{"formula": "WTiMo2Te8", "sg": "Pmm2", "xc": "DFT (r2SCAN)", "remark": "doubtful: it includes the strain energy of another functional's geometry", "formation energy [eV/atom]": -0.32}
{"formula": "Lu2RhNi3", "sg": "R-3m", "xc": "DFT (r2SCAN)", "density of states within about 0.2 eV of the Fermi level [states/eV per atom]": 0.873}
{"formula": "Te", "sg": "P3121", "case": "at 2 GPa", "xc": "DFT-PBEsol", "remark": "doubtful: two programs disagree under PBEsol", "thermal expansion coefficient across the c axis at 300 K [10⁻⁶/K]": 11.63, "thermal expansion coefficient along the c axis at 300 K [10⁻⁶/K]": 5.641, "experiment": "Te (trigonal, P3121) at ambient pressure: linear thermal expansion coefficient 27.2 10⁻⁶/K (single crystal, in the basal plane, 293 to 373 K), linear thermal expansion coefficient -1.6 10⁻⁶/K (single crystal, along c, 293 to 373 K)"}
{"formula": "RuPt3", "sg": "Pmmm", "case": "on the lattice of RuIr3", "xc": "DFT (r2SCAN)", "mean distance to the nearest neighbour [Å]": 2.667, "mean distance from the Pt site to its 12 nearest neighbours [Å]": 2.717}
{"formula": "MgScPdNi", "sg": "F-43m", "xc": "DFT-PBEsol", "remark": "without LO-TO splitting", "highest zone-center phonon frequency [cm-1]": 290}
{"formula": "α-Mg2C3", "case": "-1.2% biaxial strain in the (001) plane", "xc": "vdW-DF", "calculated smallest direct gap [eV]": 2.819}
{"formula": "Hf5Te", "sg": "C2/m", "xc": "DFT-PBEsol", "remark": "without LO-TO splitting", "highest zone-center phonon frequency [cm-1]": 147}
{"formula": "TiIr7", "sg": "Fm-3m", "case": "+2% biaxial strain in the (001) plane, other dimensions held", "xc": "PET-OMat-S (machine-learned potential)", "lowest optical phonon at the zone centre (negative if imaginary) [cm⁻¹]": 84.68}
{"formula": "Ba2H3Br", "sg": "P-3m1", "case": "+3% shear strain between [11-20] and [1-100]", "xc": "evGW@r²SCAN", "calculated band gap [eV]": 4.59}
{"formula": "InGa4PAs4", "sg": "R3m", "xc": "DFT-PBEsol", "volume [Å³/atom]": 23.2}
{"formula": "Pb4S2SeTe", "sg": "I-4m2", "xc": "MS-B86bl", "remark": "doubtful: the gap is so narrow that the bands may be inverted", "mean electron effective mass [m_e]": 0.16}
{"formula": "In2Ga4NP4As", "sg": "P1", "case": "+0.5% biaxial strain in the (100) plane", "xc": "DFT-PBEsol", "lowest optical phonon at the zone centre (negative if imaginary) [cm⁻¹]": 63.14}
{"formula": "SrAsH", "sg": "P21/m", "case": "+1.6% biaxial strain in the (010) plane, other dimensions held", "xc": "DFT (r2SCAN)", "calculated band gap [eV]": 0.95}
{"formula": "Sr2Au2MgO2Se2", "sg": "I4/mmm", "xc": "MACE-MPA-0+D3(BJ) (machine-learned potential)", "formation energy [eV/atom]": -1.71}
{"formula": "Hf4AlN2Te", "sg": "P-6m2", "xc": "AM05", "volume [Å³/atom]": 15.9}
{"formula": "MgCd2WN4", "sg": "I-42m", "xc": "DFT (r2SCAN)", "mean electron effective mass [m_e]": 0.55}
{"formula": "TiRuPtAl", "sg": "F-43m", "xc": "DFT-PBEsol", "volume [Å³/atom]": 14.2}
{"formula": "cubic ReO3", "case": "+0.5% uniaxial strain along [111]", "xc": "DFT (r2SCAN)", "resistivity times mean free path, ρλ (in the basal plane) [10⁻¹⁶ Ω m²]": 13.12, "resistivity times mean free path, ρλ (along c) [10⁻¹⁶ Ω m²]": 12.84, "energy relative to the unstrained cell [meV/atom]": 0.212, "uniaxial stress, positive in tension [GPa]": 1.024}
{"formula": "ScYPt2", "sg": "P4/mmm", "xc": "DFT (r2SCAN)", "volume [Å³/atom]": 19.4}
{"formula": "YCo3B2", "sg": "P6/mmm", "case": "at 5 GPa", "xc": "DFT (r2SCAN)", "remark": "without LO-TO splitting", "highest zone-center phonon frequency [cm-1]": 627}
{"formula": "CoNiCuSn2", "sg": "P3m1", "case": "-2% biaxial strain in the (11-20) plane", "xc": "DFT-PBEsol", "density of states within about 0.2 eV of the Fermi level [states/eV per atom]": 0.553, "energy relative to the unstrained cell [meV/atom]": 9.777, "mean in-plane stress, positive in tension [GPa]": -5.320}
{"formula": "PtCo3Ge2", "sg": "P4mm", "xc": "hybrid DFT (HSE06)", "remark": "doubtful", "volume [Å³/atom]": 13.7}
{"formula": "Na5LiSb2", "sg": "P4/mmm", "xc": "DFT (r2SCAN)", "remark": "doubtful: the cell and its end members may not have kept one structure", "energy of mixing from Li3Sb and Na3Sb in the Fm-3m structure [meV/atom]": 56.31}
{"formula": "HfN", "sg": "P63/mmc", "xc": "DFT (r2SCAN)", "formation energy [eV/atom]": -1.86, "experiment": "HfN (NaCl type, Fm-3m): formation enthalpy -369.4 kJ/mol, or -1.914 eV/atom"}
{"formula": "Zn2SnSiSbP3", "sg": "P1", "xc": "DFT (r2SCAN)", "remark": "doubtful", "mean electronic relative permittivity": 11.57, "long-wavelength refractive index (mean over directions)": 3.402}
{"formula": "RuIr5", "sg": "Cmmm", "case": "+1% biaxial strain in the (001) plane", "xc": "DFT-PBEsol", "density of states within about 0.2 eV of the Fermi level [states/eV per atom]": 0.876, "energy relative to the unstrained cell [meV/atom]": 5.839, "mean in-plane stress, positive in tension [GPa]": 6.553}
{"formula": "Ru3P2", "sg": "P-3m1", "xc": "hybrid DFT (HSE06)", "formation energy [eV/atom]": -0.69}
{"formula": "IrPt4", "sg": "I4/m", "case": "-2% uniaxial strain along [110]", "xc": "hybrid DFT (HSE06)", "calculated band gap [eV]": 0.00}
{"formula": "La2RuAgC", "sg": "P4/mmm", "xc": "SevenNet-0 (machine-learned potential)", "lowest optical phonon at the zone centre (negative if imaginary) [cm⁻¹]": -47.97}
{"formula": "BeHgS2", "sg": "I-42d", "xc": "DFT-PBEsol", "elastic Debye temperature [K]": 297.6}
{"formula": "MgPb3SnTe5", "sg": "R3m", "xc": "DFT (r2SCAN)", "hole mass (harmonic mean over directions) [m_e]": 0.130}
{"formula": "Mg4RhCu", "sg": "I422", "case": "+2.25% shear strain between [110] and [001]", "xc": "PET-OMat-S (machine-learned potential)", "remark": "without LO-TO splitting", "highest zone-center phonon frequency [cm-1]": 282}